Calculated properties

The (010) surface of SrLaCuSe3 (space group P21/m) (4.1 Å thick) was studied in SG4, where its theoretical minimum direct energy gap equals 1.879 eV.
Within LDA, Mn5ZnGa4 (space group P4/mmm) (remark: doubtful) is found to have a density of states within about 0.2 eV of the Fermi energy of 0.632 states/eV per atom.
Within SG4, the (110) surface of Co4AgAl5 (space group P4/mmm) (8.0 Å film) (remark: doubtful: it includes the strain energy of another functional's geometry) is found to have a surface energy σ of 2.19 J/m².
Within r2SCAN, niobium incorporated on the aluminum sublattice (site 3 of 3) in Al4CO4 (space group Cmc21) (Nb doping level: 12.5%) is found to have a net spin magnetization integrated over the cell of 2 μB.
The (110) surface of FePtCu2 (space group P4mm) (7.6 Å thick) was studied in HSE06, where its total magnetic moment per atom equals 0.91 μB per atom.
The (100) surface of SrMnGe (space group P4/nmm) (9.9 Å thick) was studied in HSE12 (remark: doubtful), where its vacuum work function equals 2.88 eV.
Within r2SCAN, sulfur incorporated on the phosphorus sublattice (site 1 of 3) in Ca2Ir3RhP4 (space group C222) (site fraction 1/12) is found to have a length of lattice vector a of 5.858 Å, a length of lattice vector b of 5.852 Å, a unit cell dimension c of 9.444 Å, an average of the 4 shortest interatomic distances from the doping site of 2.358 Å and a relative change in volume per atom of 0.305 %.
An atomically thin sheet of Nb3Te2 (space group I4/mmm) (2 monolayers) was studied in r2SCAN+rVV10 (remark: doubtful), where its vacuum work function equals 3.87 eV.
A (001) film of NbRhPt3 (about 8 Å thick ({110} on the underlying tetragonal axes), with V for the outermost Nb) was studied in PBEsol, where its average nearest-neighbor distance equals 2.582 Å, its out-of-plane distance between the outermost atoms equals 5.711 Å and its substituent–host nearest-neighbor distance in the film equals 2.510 Å.
Within r2SCAN+D3(BJ)-ATM, a neutral Mg vacancy in RbMgCl3 (space group P63/mmc) (40-atom cell) (remark: doubtful: the moment doesn't fit the electron count, so bands are partly filled on this k-mesh) is found to have a net spin magnetization integrated over the cell of 1.881 μB and a highest spin magnetic moment among all atomic sites of 0.271 μB.
Within r2SCAN, arsenic incorporated on the sulfur sublattice in braggite PdPt3S4 (site fraction 1/16) is found to have a theoretical maximum gap around the Fermi energy of 0.546 eV and a theoretical highest occupied to lowest unoccupied eigenvalue gap of 0.000 eV.
The (010) surface of RhSbO4 (space group P21/c) (6.9 Å thick) was studied in HSE06, where its ionization potential equals 7.52 eV.